Calculated properties

Q: What does HSE06 on r2SCAN+rVV10 geometries give for a 3-layer stack of BN in Ab Bc Cb stacking (bottom-up stacking notation, uppercase anions) (remark: not checked against measurements)?
A: The valence band maximum at the K point with respect to the top-surface vacuum level is -6.510 eV, the layer 1 character of the valence-band maximum (bottom layer = 1) is 100 %, the layer 2 character of the valence-band maximum (bottom layer = 1) is 0.00 %, the layer 3 character of the valence-band maximum (bottom layer = 1) is 0.00 %, the conduction band edge at M with respect to the vacuum level above the slab is -0.936 eV and the layer 1 contribution to the CBM (layers counted from the bottom) is 16 %.

Q: What does transition-state theory on rev-vdW-DF2//r2SCAN+rVV10 give for the reaction C6H6N* + H2O → aniline + OH* at a full inhibitor layer of aniline (bound by aniline + OH* → C6H6N* + H2O; 3.6 per nm²) on OH-terminated wz-CoO(0001), 5.7 bridge-bonded OH per nm², a model for cobalt's native oxide (A = 1.40 nm², P = 10 Pa) (remark: r2SCAN+rVV10 missed its lab check on layers' densities and losses; this method nearly closes the oxide's gap)?
A: The Arrhenius activation energy for product desorption into the gas phase at 250 °C is 0.86 eV, the decadic logarithm of the rate constant for release of the gaseous product from the surface in s⁻¹ at 250 °C is 10.4 and the log10 of the reactive sticking probability at 250 °C is -2.0.

Q: What does rev-vdW-DF2 give for the dissociation of adsorbed RhCl(CO) into adsorbed Rh(CO) and Cl on Rh(111) (remark: this method missed its lab check)?
A: The activation barrier relative to the adsorbed reactant is 0.44 eV.

Task: estimate the r2SCAN with semicore states result for an O atom (bonded to 2 In and 1 Ga at 1.87 to 2.11 Å) in a-InGaO (In:Ga = 1:1) (quenched structure 4, no defects) (remark: such values missed their lab check; a learned potential made the glass).
Answer: C_Q(¹⁷O) 6.42 MHz

Q: What does B3LYP-D4/C-PCM give for the third transition state in the aqueous cleavage of the Ti-O bond of Ti(OH)2F-OTi(OH)3 (a cluster model of TiO2) by F⁻ (3 further explicit waters, etchant at 1 mol/L, a path on which the metal first binds the new group; at this point: Ti-O breaks)?
A: The Ti–O_LG distance (LG: leaving group) is 2.898 Å and the imaginary-mode frequency ν<sub>i</sub> (magnitude) is 88 cm⁻¹.

Q: What does PBE0-D3(BJ)//ωB97X-D3(BJ) give for the gas-phase reaction HCl + Si(OH)3(Si(OH)3) → SiH(OH)3 + SiCl(OH)3 (second reactant: a molecular model of an oxygen vacancy, which is an Si-Si bond; surface modeled: silica) (remark: not checked against measurements)?
A: The 298 K activation enthalpy for the singlet channel measured from the separated-reactant asymptote is 62.1 kJ mol⁻¹.

Q: What does rev-vdW-DF2 give for hexafluorobutadiene adsorbed on bare Ni(111) (adsorbed as the whole molecule, 1.20 per square nanometre)?
A: The shortest C-Ni bond length between adsorbate and surface is 1.91 Å.

Task: estimate the HSE06 on r2SCAN+rVV10 geometries result for a substrate-free Hf<sub>0.5</sub>Zr<sub>0.5</sub>O<sub>2</sub> film 6 cation layers thick, cut parallel to the (010) plane of the monoclinic P21/c crystal (alternating planes of hafnium and zirconium, uptake of 2 HCl per 27 Å² cell on each face) (remark: not checked against measurements; sensitive to the arrangement of H; the k-mesh can miss a band edge).
Answer: E<sub>ea</sub> relative to the bulk conduction-band edge (mean of both sides) 3.87 eV

Q: What does optB88-vdW//r2SCAN+rVV10 give for the reaction O-H* + MoCp2H2 → O-MoH2(C5H5)* + CpH (MoCp2H2 = bis(cyclopentadienyl)dihydridomolybdenum) at a full inhibitor layer of acetic acid (bound by AcOH + OH* → C2H3O2* + H2O; 5.4 per nm²), less one molecule per cell, on a-Al<sub>2</sub>O<sub>3</sub> with a surface OH coverage of 7.2 per nm² (surface cell area 1.11 nm²) (remark: not checked against measurements; a higher saddle may lie on the way; an unconfirmed saddle; one patch of a glass that a learned potential made; the reference layer relaxed to a lower form; the slab has a lower form)?
A: The transition-state energy relative to the separated reactants is 2.87 eV, the activation barrier from the adsorbed state is 3.85 eV and the TS energy on the inhibited surface relative to that on the uninhibited surface, each at its best site is 2.55 eV.

Task: estimate the PBEsol ΔSCF on r2SCAN+rVV10 geometries result for an N atom (in C8H27MoN4; bonded to H, 2 C and Mo; donating 2 H bonds to O; one of 3 alike) of reacted Mo(NMe2)4 (turned into C8H27MoN4 (with H3 from the slab, on O)) on TiN(111), with a full layer of O in the places of the next N, and H on one O in three (coverage 1.08 per nm²) (remark: its lab check passed, but had no case like this; an idealized termination; other products may be lower; the hole is probably overscreened in this small cell).
Answer: N 1s core-electron binding energy (CEBE) from E<sub>F</sub> on a scale anchored to one measured line 400.43 eV and N 1s binding energy shift relative to the substrate peak 3.00 eV

Q: What does ωB97M-V/C-PCM//B3LYP-D4 give for Ga-O bond cleavage by HF in aqueous solution in Ga(OH)<sub>2</sub>(H<sub>2</sub>O)-OZn(OH)(H<sub>2</sub>O)<sub>2</sub> (a cluster model for In, Ga, Zn or Sn oxides such as IGZO or ITO) (3 additional explicit H₂O, etchant at 1 mol L⁻¹, path starting with binding of the new group at the metal center) (remark: this method missed its lab check; includes the metal's uptake of water; the metal may hold too few waters; forms with a further bridge, which can be much lower, were left out)?
A: The free energy of the pre-reaction complex with respect to the isolated reactants at 25 °C is -20.8 kJ mol⁻¹, the ΔG<sub>TS1</sub> relative to the sum of the isolated reactants (Ga–F bond making, T = 25 °C) is 4.1 kJ mol⁻¹, the Gibbs free energy change from the separated reactants to the bond-intact intermediate bearing a new non-water ligand on the metal center at 25 °C is -22.3 kJ mol⁻¹, the Gibbs energy of the Ga–O cleavage transition state (TS2) at 25 °C measured from the reactants at infinite separation is -6.7 kJ mol⁻¹ and the free energy of the product complex with respect to the isolated reactants at 25 °C is -11.4 kJ mol⁻¹.

Q: What does r2SCAN give for an O atom (bonded to 3 In and 1 Zn; 3.08 Å from the defect) at an O vacancy (charge 0; the missing O was bonded to 4 In; nearest metals In at 2.2 Å, In at 2.2 Å, In at 2.4 Å, In at 2.4 Å and In at 3.1 Å) in amorphous In-Ga-Zn oxide (In:Ga:Zn = 4:2:3) (remark: not checked against measurements; a learned potential made the glass; with the core hole its sign may differ)?
A: The initial-state oxygen 1s core-electron binding energy minus its mean value in the film without defects is 0.42 eV and the O 1s binding energy shift without final-state effects, relative to the same atom in the absence of the defect is 0.18 eV.

Task: estimate the r2SCAN-D4/SMD//B3LYP-D4 result for the aqueous cleavage of the Si-O bond of Si(OH)3-OSi(OH)3 (a cluster model of SiO2) by H2PO4⁻ (3 further explicit waters, etchant at 1 mol/L, associative path) (remark: this method missed its lab check).
Answer: Gibbs free energy of activation ΔG‡ at 25 °C for the greatest climb from the reactants or any previously reached minimum 64.6 kJ mol⁻¹ and log10 of the Eyring rate constant per bond (s⁻¹) at 25 °C and 1 M etchant 1.5

Task: estimate the PBEsol ΔSCF on r2SCAN+rVV10 geometries result for a surface Ga atom (bonded to 3 O, and to C of the adsorbate; 1.1 Å below the adsorbate-free surface's top heavy atom) beside intact adsorbed CF2 on amorphous InGaZnO<sub>4</sub> surface at a coverage of 6.9 OH per nm² (surface coverage 0.86 nm⁻²) (remark: its lab check passed, but had no case like this; one small patch, and a learned potential made the glass; the surface is metastable, as it has a lower form; a bond of the surface opens).
Answer: Ga 2p3/2 binding energy shift relative to the substrate peak 0.41 eV

Task: estimate the RPBE ΔSCF on r2SCAN+rVV10 geometries result for an O atom (bonded to Ru, and to Si of the surface; one of 3 alike) of intact adsorbed RuO4 on clean NiSi(010) (Pnma setting, b the shortest axis) (surface coverage 0.89 nm⁻²) (remark: its lab check passed, but had no case like this; the thin slab distorts; the surface is metastable, as it has a lower form; partly dissociated, with a bond stretched by over 18%; at best metastable, as a reacted form is lower).
Answer: O 1s core-electron binding energy (CEBE) from E<sub>F</sub> on a scale anchored to one measured line 529.35 eV

Q: What does harmonic transition-state theory on r2SCAN+rVV10//rev-vdW-DF2 give for the decomposition CH<sub>3</sub>CHC* → CH<sub>2</sub>CHC* + H* over Si-terminated PtSi(011), indexed with b < a < c (remark: the same calculation in rev-vdW-DF2 missed its lab check on barriers; the surface itself rearranges)?
A: The log10(k<sub>f</sub>/s⁻¹) at 200 °C is 2.8, the log10(k<sub>f</sub>/s⁻¹) at 300 °C is 4.4 and the log10(k<sub>f</sub>/s⁻¹) at 400 °C is 5.6.

Task: estimate the r2SCAN-D4//ωB97X-D3(BJ) result for bond scission in a free AlCl₂(NiPr₂) molecule to form AlCl₂ and NiPr₂ (remark: not checked against measurements).
Answer: energy required to break the bond at T = 0 K 3.61 eV

Q: What does PBE0-D3(BJ)/SMD//B3LYP-D4 with no outer waters and a literature proton hydration energy give for the aqueous equilibrium [Al(C2H3O2)(H2O)5]²⁺ ⇌ [Al(C2H3O2)(OH)(H2O)4]⁺ + H⁺ (ligand, in any protonation state: acetate) (remark: the same calculation in ωB97M-V/SMD missed its lab check; the method's mean absolute error on like measurements is 4.1 log units)?
A: The ionisation constant pKa at 25 °C is 2.7.

Q: What does r2SCAN+rVV10 give for the reaction BH2* → BH* + H* (decomposition of an adsorbed fragment; the group's H moves to a surface Si atom that is three or more bonds from its site, and its B atom bonds to a surface Si atom that is two bonds from its site) at the two atoms of one dimer (Si-BH2 and Si-H) on otherwise clean Si(001)-2×1, with one P atom just under the site (2.36 nm² cell) (remark: not checked against measurements; the surface rearranged as it relaxed)?
A: The energy change of the reaction is 0.14 eV and the ΔE<sub>r</sub> (product at best site found) is -0.47 eV.

Q: What does harmonic transition-state theory on rev-vdW-DF2 give for the reaction Al(C2H5)(Cp)* → Al(C2H5)* + (Cp)* on Al-terminated γ-TiAl(110) (remark: this method missed its lab check on barriers; no saddle was found on the path)?
A: The log10(k<sub>f</sub>/s⁻¹) at 200 °C is 12.2, the log10(k<sub>f</sub>/s⁻¹) at 300 °C is 12.5, the log10(k<sub>f</sub>/s⁻¹) at 400 °C is 12.7 and the log10 of the reverse rate coefficient in s⁻¹ per surface site at 300 °C, for unit coverages of the reacting species is 9.6.

Task: estimate the HSE06 ΔSCF on r2SCAN+rVV10 geometries result for an O atom (in C7H5O2Ru; bonded to C; one of 2 alike) of the adsorbed product of the step O-H* + RuCpEt(CO)2 → O-Ru(C5H5)(CO)2* + C2H6 on OH-terminated α-cristobalite SiO<sub>2</sub>(101) bearing 4.9 single Si–OH groups per square nanometer (surface coverage 0.61 nm⁻²) (remark: not checked against measurements; the product may have lower forms).
Answer: core-level O 1s binding-energy shift (relative to O bonded to C in gaseous RuCpEt(CO)2) 0.83 eV

Q: What does rev-vdW-DF2//r2SCAN+rVV10 give for the reaction MoO2Cl2 → MoO2Cl* + Cl* at a full inhibitor layer of butylamine (bound by BuNH2 → C4H10N* + ½ H2; 5.9 per nm²), less one molecule per cell, on clean Mo(110) surface (surface cell area 1.54 nm²) (remark: not checked against measurements; the inhibitors move aside, over an unknown barrier)?
A: The reaction energy from the separated reactants to the adsorbed products is -3.49 eV.

Task: estimate the r2SCAN+rVV10 result for one HCl molecule on free-standing graphene with a six-atom hole (one ring) whose 6 rim atoms are replaced by O (at the transition state for passing through).
Answer: Cl-H bond length in the molecule 1.279 Å, mean outward in-plane relaxation of the nearest atoms around the opening, away from the guest 0.03 Å, maximum displacement d<sub>max</sub> of any atom in the sheet 0.03 Å, energy penalty for distortion of the host sheet 0.05 eV and total magnetization 0.00 μ_B

Q: What does r2SCAN give for the Al adatom on Li-terminated L12 Al3Li(100) (top atoms shifted to the lowest form found in the cut's own cell) (remark: not checked against measurements; its lowest form is Al on Li's site plus Li adatom; may not be converged with the cell's size; this form of the face wouldn't be stable in equilibrium)?
A: The attempt frequency (Vineyard) is 280 THz and the modulus of the imaginary vibrational frequency at the saddle point is 2.2 THz.